Simulation summary

Compound; Case; Theory; Remark; Result
amorphous SiO₂ with 4.1×10¹⁴ OH/cm²; "reaction [C4H12NSi]* + Ru(chd)(CO)3 → [C4H12NSi]Ru(chd)(CO)2* + CO (Ru(chd)(CO)3 = tricarbonyl(1,3-cyclohexadiene)ruthenium) at a full inhibitor layer of bis(dimethylamino)dimethylsilane (bound by SiMe2(NMe2)2 + H* → SiC4H12N* + C2H7N; 2.1 per nm²), at a gas pressure of 10 Pa, in a 1.45 nm² simulation cell"; transition-state theory on ωB97M-V//r²SCAN+rVV10; "not checked against measurements; an unconfirmed saddle; one patch of a glass that a learned potential made; the slab has a lower form; with estimated vibrations"; "activation energy of the reaction from the adsorbed state, from the local Arrhenius slope at 250 °C 1.87 eV; log10 of the forward rate constant from the adsorbed state (s⁻¹) at 250 °C -4.1; log10(k_rev/s⁻¹) at 250 °C 6.0; log10 of the reactive sticking coefficient at 250 °C -15.4"
Al(110) + 17.8 N/nm² (adsorbed on the bare surface); simulation cell with a 0.90 nm² cross-section parallel to the surface; r²SCAN+rVV10; "a rebuilt layer, which a real surface needn't reach; from a provisional projection"; "mean N–Al pair ICOHP for added N located more than 0.6 Å below the topmost of its 4 bonded Al -5.33 eV; average ICOBI(N–Al) (added N bound to 4 Al, one or more of which sit over 0.6 Å above it) 0.59"
the product complex of the gas-phase reaction WF6 + HOSiH2OSiH2OH → W(OSiH2OSiH2OH)F5 + HF; "singlet; second reactant: a molecular model of a pair of neighbouring silanols; surface modeled: silica"; ωB97M-V//ωB97X-D3(BJ); not checked against measurements; enthalpy at 298 K with respect to the infinitely separated reactants -51.4 kJ/mol
amorphous Al₂O₃ sandwiched between TiN(001) electrodes with 5.2 additional O atoms/nm²; "O atom (bonded to 1 H at 1.00 Å and 3 Al at 1.91 to 2.09 Å; bonded to the added H; 3.5 Å into the amorphous Al2O3 from the electrode's outer plane) at interstitial H (2.5 Å into the amorphous Al2O3 from the electrode's outer plane) in a stack"; LAK ΔSCF on r²SCAN geometries; "atoms' shifts narrowly missed their lab check; one small model of the interface; the stack has a lower, rebuilt form"; O 1s chemical shift relative to the same atom in the absence of the defect 2.37 eV